First-principles data

We ran r²SCAN+rVV10 on KAuSe3 [C2/c] and found that its convex hull distance ΔE_hull is 47 meV/atom, its energy of cohesion is 3.07 eV/atom, its density is 5.56 g/cm³ and its E_form (SOC) is -0.492 eV/atom.